DFT results

| formula | space group | functional | mean atomic volume [A^3/atom] |
|---|---|---|---|
| O12 Sn4 Ti1 Zr3 | R3m, no. 160 | HSE06 | 14.1 |